crystal; space group; case; functional; result; observed
Lu3TiSn2N2; #156; -; r2SCAN; "ρ_calc 9.823 g cm⁻³; average nearest-neighbor distance 2.471 Å; length of lattice vector a 3.352 Å; c-axis lattice parameter 14.56 Å; average Lu-site bond length (3 nearest neighbors) 2.318 Å"; -
C8O4Te2; Pnnm; -; r2SCAN+D3(BJ); "ρ_calc 3.050 g cm⁻³; average nearest-neighbor distance 1.381 Å; lattice parameter b 8.759 Å; c-axis lattice parameter 12.16 Å; average Te-site bond length (2 nearest neighbors) 2.071 Å"; -
SrCaPd2Al4Si2; C2; -; r2SCAN; "ρ_calc 4.394 g cm⁻³; average nearest-neighbor distance 2.645 Å; length of lattice vector a 5.910 Å; lattice parameter b 11.00 Å; c-axis lattice parameter 5.875 Å; ∠(a, c) of the conventional cell 92.90 °"; -
LiGaO2; #194; -; r2SCAN; "ρ_calc 4.173 g cm⁻³; average nearest-neighbor distance 1.826 Å; length of lattice vector a 2.990 Å; c-axis lattice parameter 11.17 Å; average Li-site bond length (2 nearest neighbors) 1.765 Å"; LiGaO2 (orthorhombic, class 2mm, Pna21): density 4.19 g/cm³
HoGa2; #227; -; PBEsol; "ρ_calc 9.005 g cm⁻³; average nearest-neighbor distance 2.863 Å; length of lattice vector a 7.658 Å; average Ga-site bond length (6 nearest neighbors) 2.707 Å"; -
SnPbGe2; Pmc21; -; r2SCAN; "ρ_calc 6.474 g cm⁻³; average nearest-neighbor distance 2.674 Å; length of lattice vector a 4.389 Å; lattice parameter b 7.614 Å; c-axis lattice parameter 7.232 Å; average Pb-site bond length (4 nearest neighbors) 2.732 Å"; -
BaSiS3; #12; -; HSE06; "ρ_calc 3.384 g cm⁻³; average nearest-neighbor distance 2.326 Å; length of lattice vector a 11.13 Å; lattice parameter b 8.984 Å; c-axis lattice parameter 5.144 Å; ∠(a, c) of the conventional cell 93.31 °"; -
TiRuRhAl; F-43m; -2.4% biaxial strain in the (110) plane; r2SCAN; "ρ_calc 8.628 g cm⁻³; average nearest-neighbor distance 2.555 Å; minimum first-shell distance around Ti 2.555 Å; first-shell Ti bond distance (max.) 2.632 Å; strain perpendicular to the (110) plane 1.688 %"; -
ordered Sr0.5Ca0.5Se2; #74; -; PBEsol; "ρ_calc 4.474 g cm⁻³; average nearest-neighbor distance 2.782 Å; length of lattice vector a 10.60 Å; lattice parameter b 11.16 Å; c-axis lattice parameter 11.13 Å"; -
NiPd3; #129; -; PBEsol; "ρ_calc 11.58 g cm⁻³; average nearest-neighbor distance 2.596 Å; length of lattice vector a 2.704 Å; c-axis lattice parameter 14.83 Å; average first-shell bond length around the Pd site 2.731 Å"; -
NaH; Fm-3m; -; PBEsol; "ρ_calc 1.449 g cm⁻³; average nearest-neighbor distance 2.396 Å; length of lattice vector a 4.792 Å; average Na-site bond length (6 nearest neighbors) 2.396 Å"; density 1.39 g/cm³ (298 K), a = 4.89 Å (rock salt)
PtCo2Pd; #156; -; PBEsol; "ρ_calc 13.52 g cm⁻³; average nearest-neighbor distance 2.503 Å; length of lattice vector a 2.650 Å; c-axis lattice parameter 8.468 Å; average Pt-site bond length (12 nearest neighbors) 2.687 Å"; -
ZrW2MoC4; C2/m; -; r2SCAN; ρ_calc 11.35 g cm⁻³; -
AgCuZnSnTe4; #40; -; r2SCAN; "ρ_calc 5.921 g cm⁻³; average nearest-neighbor distance 2.620 Å; length of lattice vector a 8.866 Å; lattice parameter b 8.817 Å; c-axis lattice parameter 12.43 Å"; -
TiAlSe3; #62; -; r2SCAN; "ρ_calc 5.087 g cm⁻³; average nearest-neighbor distance 2.523 Å; length of lattice vector a 6.593 Å; lattice parameter b 9.836 Å; c-axis lattice parameter 6.277 Å; average Se-site bond length (4 nearest neighbors) 2.611 Å"; -
HgGa2Te2Se2; #1; -; r2SCAN; "ρ_calc 6.053 g cm⁻³; average nearest-neighbor distance 2.531 Å; length of lattice vector a 5.982 Å; lattice parameter b 6.056 Å; c-axis lattice parameter 7.022 Å; average Te-site bond length (3 nearest neighbors) 2.693 Å"; -
SrY4S5; #166; -; r2SCAN; "ρ_calc 4.528 g cm⁻³; average nearest-neighbor distance 2.785 Å; length of lattice vector a 3.969 Å; c-axis lattice parameter 48.66 Å; average S-site bond length (6 nearest neighbors) 2.809 Å"; -
C4H6N2Te4; #2; external pressure of 1 GPa; HSE06+D3; "ρ_calc 3.992 g cm⁻³; average nearest-neighbor distance 1.370 Å; average first-shell bond length around the Te site 2.118 Å"; -
Ir4NiCu5; #156; -; PBEsol; "ρ_calc 15.01 g cm⁻³; average nearest-neighbor distance 2.561 Å; length of lattice vector a 2.638 Å; c-axis lattice parameter 21.02 Å; average Ir-site bond length (12 nearest neighbors) 2.640 Å"; -
ordered HgS0.5Se0.5; #59; -; r2SCAN; "ρ_calc 9.454 g cm⁻³; average nearest-neighbor distance 2.761 Å; length of lattice vector a 3.952 Å; lattice parameter b 5.742 Å; c-axis lattice parameter 7.929 Å; average Hg-site bond length (6 nearest neighbors) 2.823 Å"; -
BeZrIrAl; #131; -; r2SCAN; "ρ_calc 8.738 g cm⁻³; average nearest-neighbor distance 2.709 Å"; -
RhCu; #221; -; r2SCAN; "ρ_calc 10.80 g cm⁻³; average nearest-neighbor distance 2.552 Å; length of lattice vector a 2.947 Å; average Rh-site bond length (8 nearest neighbors) 2.552 Å"; -
PbB2Te4; #97; -; PBEsol; "ρ_calc 6.669 g cm⁻³; average nearest-neighbor distance 2.422 Å; length of lattice vector a 7.832 Å; c-axis lattice parameter 6.002 Å; average Te-site bond length (2 nearest neighbors) 2.272 Å"; -
PbZn5Se2Te4; #156; -; HSE06; "ρ_calc 5.692 g cm⁻³; average nearest-neighbor distance 2.618 Å; length of lattice vector a 4.256 Å; c-axis lattice parameter 22.36 Å; average Pb-site bond length (4 nearest neighbors) 3.113 Å"; -
Ba4Sr6CoPd; #47; -; PBEsol; "ρ_calc 3.690 g cm⁻³; average nearest-neighbor distance 3.380 Å; length of lattice vector a 4.378 Å; lattice parameter b 5.865 Å; c-axis lattice parameter 21.74 Å; average Co-site bond length (6 nearest neighbors) 2.928 Å"; -
ordered FeSn0.5Si0.5; #123; -; PBEsol; "ρ_calc 8.589 g cm⁻³; average nearest-neighbor distance 2.473 Å; length of lattice vector a 2.859 Å; c-axis lattice parameter 6.112 Å; average Sn-site bond length (14 nearest neighbors) 2.783 Å"; -
Al2TeO6; P-31m; -; HSE06; "ρ_calc 5.577 g cm⁻³; average nearest-neighbor distance 1.890 Å; length of lattice vector a 4.751 Å; c-axis lattice parameter 4.227 Å; average Te-site bond length (6 nearest neighbors) 1.924 Å"; -
RaCrS2; #129; (110)-layered antiferromagnetic order; r2SCAN; "ρ_calc 5.580 g cm⁻³; average nearest-neighbor distance 2.646 Å"; -
BaGa2B2Se7; #155; -; HSE06; "ρ_calc 3.587 g cm⁻³; average nearest-neighbor distance 2.142 Å; length of lattice vector a 6.359 Å; c-axis lattice parameter 33.75 Å; average first-shell bond length around the Se site 2.031 Å"; -
Ni4SiGe; Pmn21; -; r2SCAN; "ρ_calc 8.335 g cm⁻³; average nearest-neighbor distance 2.323 Å; length of lattice vector a 3.727 Å; lattice parameter b 5.059 Å; c-axis lattice parameter 7.091 Å; average Ni-site bond length (13 nearest neighbors) 2.563 Å"; -
Pu2SOCl2; #115; -; PBEsol; "ρ_calc 8.185 g cm⁻³; average nearest-neighbor distance 2.692 Å; length of lattice vector a 4.418 Å; c-axis lattice parameter 6.311 Å; average first-shell bond length around the Cl site 2.896 Å"; -
BaCe4Y4; #139; -; PBEsol; "ρ_calc 6.452 g cm⁻³; average nearest-neighbor distance 3.290 Å; length of lattice vector a 10.49 Å; c-axis lattice parameter 4.926 Å; average Ce-site bond length (12 nearest neighbors) 3.442 Å"; -